Simulation summary

EV93 predicts that InSb₂O₄Br (space group P4/mmm, #123) has a CBM effective mass of 0.28 mₑ.
DFT (PBEsol) gives Ba₂CaMg₆Sb₆ (space group P3̄1m, #162) a CBM effective mass of 0.31 mₑ.
hybrid DFT (HSE06) gives Sc₂SnSe₃S (space group Cm, #8) a CBM effective mass of 0.36 mₑ.
DFT (PBEsol) predicts that SnGeTiO₆ (space group P312, #149) (remark: doubtful) has a CBM effective mass of 0.33 mₑ.
DFT (r2SCAN) predicts that BeAg₂Br₄ (space group I4̄2m, #121) has a CBM effective mass of 0.32 mₑ.
DFT (r2SCAN) gives Ag2HgGeS2TeSe (space group P1) (remark: doubtful: the gap is so narrow that the bands may be inverted) a CBM effective mass of 0.07 mₑ.
DFT (PBEsol) gives Na₂LaBiSe₄ (space group P2/m, #10) (remark: doubtful) a CBM effective mass of 0.25 mₑ.
DFT (PBEsol) predicts that Sr4AsSe2I (space group P2/m) has a CBM effective mass of 0.34 mₑ.
DFT (r2SCAN) predicts that Ba₂MgAlBO₆ (space group R3m, #160) has a CBM effective mass of 0.49 mₑ.
r2SCAN+D3(BJ) gives Ga₅AlP₄As₂ (space group P3m1, #156) a CBM effective mass of 0.25 mₑ.
TASK predicts that CdGaSbSe (space group R3m, #160) has a CBM effective mass of 0.08 mₑ.
DFT (PBEsol) predicts that Zn₂CdC₃N₆ (space group C2/m, #12) (remark: doubtful) has a CBM effective mass of 0.71 mₑ.
DFT (r2SCAN) predicts that Ga₄BSb₅ (space group I4̄, #82) (remark: doubtful) has a CBM effective mass of 0.04 mₑ.
r2SCAN+rVV10 predicts that NaAlHf₂O₆ (space group R3, #146) has a CBM effective mass of 1.56 mₑ.
AM05 predicts that Ba₂SbNbO₆ (space group C2/m, #12) (remark: doubtful) has a CBM effective mass of 0.48 mₑ.
HISS gives HfTiSe₃S (space group C2, #5) (remark: doubtful) a CBM effective mass of 0.54 mₑ.
DFT (r2SCAN) gives La₃Au₃SbP₂H₃ (space group R3, #146) a CBM effective mass of 0.23 mₑ.
r2SCAN+rVV10 gives Pb₂Zn₄S₅Se (space group R3m, #160) a CBM effective mass of 0.73 mₑ.
DFT (LDA) predicts that BiScSeTe₂ (space group R3̄m, #166) (remark: doubtful) has a CBM effective mass of 0.64 mₑ.
DFT (PBEsol) gives MgCdHgTe₃ (space group P4̄m2, #115) a CBM effective mass of 0.06 mₑ.
DFT (r2SCAN) gives CdZn₃SeS₂Te (space group Cm, #8) a CBM effective mass of 0.15 mₑ.
hybrid DFT (HSE06) gives Ba₃Zn₂P₄ (space group C2/m, #12) (remark: doubtful: the gap is so narrow that the bands may be inverted) a CBM effective mass of 0.34 mₑ.
r2SCAN+rVV10 predicts that Ga₅Sc₃N₈ (space group P3m1, #156) has a CBM effective mass of 0.25 mₑ.
r2SCAN+D3(BJ) predicts that Tl₃GaO₄Cl₄ (space group Fmm2, #42) has a CBM effective mass of 0.28 mₑ.